Computed values

At the DFT-PBEsol level, ScGaAl2O6 (R3) (+1.5% biaxial strain in the (0001) plane) shows a calculated smallest direct gap of 3.927 eV.